Calculated properties

compound & space group & method & electron effective mass [electron masses] \\
\hline
CsBaAsSe4 & P21/m & r²SCAN+rVV10 & 0.68 \\
δ-Mn$_2$GeO$_4$ & - & r²SCAN+U & 0.33 \\
MgI2·2H2O & C2/m & r²SCAN+rVV10 & 0.31 \\
CsLiPb2Cl6 & P1 & r²SCAN+rVV10 & 0.99 \\
orthorhombic ScRhO$_3$ & Cmcm & r²SCAN & 1.10 \\
rhombohedral CeRuH$_6$ & R$\bar{3}$m & r²SCAN & 18.00 \\
monoclinic Li$_4$BiInO$_6$ & C2 & r²SCAN & 0.53 \\
monoclinic RbAgBiBr$_6$ & C2 & r²SCAN+rVV10 & 12.00 \\
monoclinic K$_3$Hg$_2$SbO$_6$ & C2/m & r²SCAN & 0.52 \\
Na17Al5O16 & Cm & r²SCAN & 0.44 \\
tetragonal KNaCdTe$_2$ & I$\bar{4}$m2 & r²SCAN+rVV10 & 0.19 \\
Ga2Al2Sb2O9 & Pbam & r²SCAN & 0.65 \\
V4O5F7 & P1 & r²SCAN+U & 1.70 \\
monoclinic Mn$_5$VO$_8$ & C2/m & r²SCAN+U & 7.10 \\
FeRhTeO6 & P42nm & r²SCAN+U & 0.94 \\
tetragonal K$_3$PaSe$_8$ & I$\bar{4}$2m & r²SCAN+rVV10 & 9.50 \\